crystal; space group; method; nearest-neighbour Y–Ir distance [Å]; nearest-neighbour Y–Te distance [Å]
Y2IrTe; R3m; r2SCAN+rVV10; 2.79; 3.16